DFT results

Q: What does DFT-LDA give for calcium on the strontium site (Ca_{Sr}) in CrB-type strontium monogermanide (1 in every 16 substituted)?
A: The average DOS within approximately ±0.4 eV of the Fermi level is 0.392 states/eV per atom.

Task: estimate the BLYP result for the Pt-Ni-Ga compound Pt2Ni5Ga2 (C2/m, No. 12) (remark: doubtful: it includes the strain energy of another functional's geometry).
Answer: formation energy -0.16 eV atom⁻¹

Task: estimate the GGA-PBEsol result for the (100) facet of barium strontium silicide BaSrSi (Pnma, No. 62) (film thickness 8.4 Å).
Answer: electron affinity (EA) 1.85 eV

Task: estimate the HSE result for a neutral vacancy on the oxygen sublattice (V_{O}) (site 2 of 5) in yttrium tantalum niobium oxide Y6TaNbO14 (C2/m, No. 12) (44 atoms per supercell).
Answer: calculated largest energy gap near the Fermi level 2.776 eV and calculated gap between the highest occupied and lowest unoccupied levels 1.950 eV

Task: estimate the GAM result for the Au-In-Bi compound Au3InBi2 (Cmcm, No. 63) (remark: doubtful: it includes the strain energy of another functional's geometry).
Answer: formation energy 0.08 eV atom⁻¹

Q: What does GGA-PBEsol give for Pb substituting for Y (site 2 of 2) in Gd3YO6 (R-3) (1 in 4) (remark: doubtful)?
A: The total magnetization of the cell is 83 μB.

Task: estimate the GGA-PBEsol result for Mg8Si3GeO16 (Pm, No. 6).
Answer: formation energy -2.80 eV atom⁻¹

Q: What does HSE give for the (010) facet of Y-Co-Sn compound Y3Co2Sn3 (C2/m, No. 12) (film thickness 10.8 Å)?
A: The work function is 4.31 eV.

Task: estimate the DFT-LDA result for a neutral vacancy on the zinc sublattice (V_{Zn}) in Y-Au-Zn compound Y4Au3Zn (P4/mmm, No. 123) (32-atom cell, chemical potentials of the pure elements) (remark: doubtful: it includes the strain energy of another functional's geometry).
Answer: E_form 1.39 eV

Task: estimate the rev-vdW-DF2 result for Hf15B3C2N10 (C2/m, No. 12) (closely spaced dopants).
Answer: average DOS within approximately ±0.4 eV of the Fermi level 0.225 states/eV per atom

Q: What does HISS give for a neutral vacancy on the scandium sublattice (V_{Sc}) in Sr-Sc-Pt-Zn compound Sr2ScPt4Zn3 (P-4m2, No. 115) (40 atoms per supercell)?
A: The average DOS within approximately ±0.4 eV of the Fermi level is 0.299 states/eV per atom.

Q: What does HSE give for the Rh-Ga compound Rh3Ga (Pm-3m, No. 221)?
A: The calculated energy band gap is 0.00 eV.

Task: estimate the r²SCAN result for BaSr3Se3Te (Immm).
Answer: B_0 40 GPa

Task: estimate the r²SCAN+rVV10 result for a neutral vacancy on the hydrogen sublattice (V_{H}) (site 2 of 3) in CoCNO2H5Cl2 (C2/c, No. 15) (48 atoms per supercell).
Answer: total magnetization of the cell 13 μB and highest spin magnetic moment among all atomic sites 2.696 μB

Task: estimate the DFT-LDA result for a neutral sulfur-on-arsenic antisite (S_{As}) in a sheet of MnAsS4 (36 atoms per supercell).
Answer: average DOS within approximately ±0.4 eV of the Fermi level 0.316 states/eV per atom, DOS spin polarization near E_F -36.58 %, total magnetization of the cell 12.9 μB and highest spin magnetic moment among all atomic sites 2.421 μB

Task: estimate the r²SCAN+SOC result for the (11-20) facet of barium strontium platinum germanide BaSrPtGe (R3m, No. 160) (film thickness 11.0 Å).
Answer: average DOS within approximately ±0.2 eV of the Fermi level 0.796 states/eV per atom

Task: estimate the HSE result for aluminum on the gallium site (Al_{Ga}) in Zr-Au-Ga compound ZrAuGa2 (P4/mmm, No. 123) (1 in every 16 substituted).
Answer: substitution energy E_sub -0.10 eV

Q: What does GGA-PBEsol give for lead on the indium site (Pb_{In}) (9-fold site) in lanthanum indium oxide La5In3O (Fmmm, No. 69) (1 in every 12 substituted)?
A: The average DOS within approximately ±0.4 eV of the Fermi level is 1.025 states/eV per atom.

Q: What does HSEsol give for the (11-20) surface of Pb3Sn2Se2Te3 (R3m) (6.6 Å film) (remark: doubtful: it includes the strain energy of another functional's geometry)?
A: The surface energy is 0.43 J/m2.

Q: What does vdW-DF-C09 give for Cl substituting for F in SrCuF4 (I4/mcm) (1 in 16) (remark: doubtful: it includes the strain energy of another functional's geometry)?
A: The substitution energy E_sub is 1.04 eV.

Q: What does r²SCAN+rVV10+SOC give for the (110) facet of Rh-Cu compound Rh5Cu (P4/mmm, No. 123) (film thickness 5.7 Å)?
A: The surface energy is 2.87 J/m2.

Task: estimate the r²SCAN result for NbMn2 Laves phase.
Answer: average DOS within approximately ±0.4 eV of the Fermi level 1.339 states/eV per atom

Task: estimate the r²SCAN+SOC result for the (001) facet of Pd-Au-In compound Pd8AuIn2 (Immm, No. 71) (film thickness 12.0 Å) (remark: doubtful: it includes the strain energy of another functional's geometry).
Answer: surface energy 1.52 J/m2

Task: estimate the r²SCAN+rVV10+SOC result for indium on the gold site (In_{Au}) (site 1 of 2) in Au-Ag compound Au3Ag (I4/mmm, No. 139) (1 in every 24 substituted) (remark: doubtful: it includes the strain energy of another functional's geometry).
Answer: substitution energy E_sub -0.47 eV